Formula; Symmetry; Theory; Remark; Excess enthalpy over a mechanical mixture of P-6m2 SiGe and P-6m2 SiSn [meV per atom]
Si₆SnGe₅; P31m, #157; PBE; doubtful: it includes the strain energy of another functional's geometry; 9.655